DFT results

- HfAuCoZn [F-43m, no. 216]: SCAN (remark: not the ground state) volume 15.4 Å³ per atom
- LaFeGa<sub>5</sub> [P4/mmm, no. 123]: MACE-MPA-0 (machine-learned potential) (remark: not the ground state) elastic constant C44 50.68 GPa, Poisson's ratio (Hill average) 0.211, longitudinal speed of sound in a polycrystal 4.549 km/s, transverse speed of sound in a polycrystal 2.752 km/s, elastic Debye temperature 339.1 K